DFT results

Q: What does PET-OMat-S (machine-learned potential) give for Al3BaGa4 (space group P4/mmm)?
A: The elastic stiffness constant C44 is 31.94 GPa, the ν_VRH is 0.293, the polycrystalline longitudinal elastic wave velocity v_l is 4.251 km/s, the v_t (polycrystal) is 2.298 km/s and the Debye temperature derived from elastic moduli is 271.9 K.

Task: estimate the PET-OMAD-S (machine-learned potential) result for AsTaY (space group I4/mmm).
Answer: elastic stiffness constant C44 64.50 GPa and ν_VRH 0.305